Simulation summary

| Formula | Case | Method | Remark | Mean length of the C-W bonds to the surface [Å] | Mean Bader charge of a molecule's largest adsorbed fragment [e] | Change in the cell's dipole moment from the uninhibited surface (positive if its positive end points outward) [e Å] |
|---|---|---|---|---|---|---|
| clean tungsten (110) surface | full inhibitor layer of benzenethiol (bound by PhSH → C6H5* + S* + ½ H2), surface cell area 1.48 nm², 2.0 molecules nm⁻² | r2SCAN+rVV10 | the first product reacted further; this form may be reached only by further steps | 2.38 | -1.31 | 0.80 |